crystal & symmetry & case & functional & result \\
\hline
Nb1 W1 & Fd-3m & - & GGA-PBEsol & density of states N(E) averaged over approximately E$_F$ ± 0.2 eV 0.617 states/eV per atom; average band velocity magnitude at E$_F$ 7.684 10⁵ m/s \\
Hf4N3 & I4/mmm & on the lattice of Nb4N3 & HSE & density of states N(E) averaged over approximately E$_F$ ± 0.2 eV 0.353 states/eV per atom \\
Te2 V3 & I4/mmm & - & HSE06+D3(BJ) & density of states N(E) averaged over approximately E$_F$ ± 0.2 eV 0.391 states/eV per atom; G$_{VRH}$ 31.23 GPa; VRH-averaged elastic modulus E 83.81 GPa; elastic constant C$_{11}$ 192.9 GPa; elastic constant C$_{12}$ 86.05 GPa; elastic constant C$_{13}$ 31.76 GPa \\
Si6 Ta1 W2 & Fmmm & - & HSE & density of states N(E) averaged over approximately E$_F$ ± 0.2 eV 0.216 states/eV per atom \\
ordered Sn$_{0.5}$Ge$_{0.5}$ & Pmma & at 6 GPa & r²SCAN & density of states N(E) averaged over approximately E$_F$ ± 0.2 eV 0.041 states/eV per atom \\
Ru1 Sc1 Zn2 & I4/mmm & - & HSE & density of states N(E) averaged over approximately E$_F$ ± 0.2 eV 0.275 states/eV per atom; average band velocity magnitude at E$_F$ 7.669 10⁵ m/s \\
Al4 Co1 Ir1 Ni2 & Pmmm & - & r²SCAN & density of states N(E) averaged over approximately E$_F$ ± 0.2 eV 0.449 states/eV per atom \\
Ge1 Pd5 Y1 & P4/mmm & - & r²SCAN+rVV10 & density of states N(E) averaged over approximately E$_F$ ± 0.2 eV 0.146 states/eV per atom \\